First-principles data

1. Ca2AuGa (P4/mmm), (110) surface, 5.0 Å film: HISS+SOC (remark: doubtful: it includes the strain energy of another functional's geometry) surface formation energy 0.60 J/m²
2. Y5PtS4 (I4/mmm), (100) surface plane, film thickness 7.8 Å: r2SCAN+SOC (remark: doubtful: it includes the strain energy of another functional's geometry) surface formation energy 1.24 J/m²
3. YSiO (R-3m), (11-20) surface plane, film thickness 9.4 Å: PBEsol surface formation energy 1.44 J/m²
4. Au8Ag3 (C2/m), (100) surface, 8.8 Å film: HISS (remark: doubtful: it includes the strain energy of another functional's geometry) surface formation energy 1.08 J/m²